DFT results

Compound; Symmetry; Theory; Average volume per atom [Å^3/atom]
BaSr; Pm-3m; PBE+D4; 60
TiHfCl8; P2; r²SCAN+rVV10; 26
PbSi3C3Sn; Pm; PET-OMAD-S (machine-learned potential); 16
InScN2; C2/m; PET-OMat-S (machine-learned potential); 12
CSi3; C2/m; DFT-PBEsol; 15
NiCoSi4; R-3m; DFT-PBE; 13
LiAg2; P2/m; MACE-MPA-0 (machine-learned potential); 17
Cu4I3Br; P-43m; PET-MAD-S 1.6 (machine-learned potential); 26
AgCuRu2; P2/m; AM05; 14
NbVO5; Cm; r²SCAN+rVV10; 13
CdMg5Se4S2; Cm; DFT (LDA); 25
FeSi-type ruthenium monosilicide; -; DFT-PBEsol; 13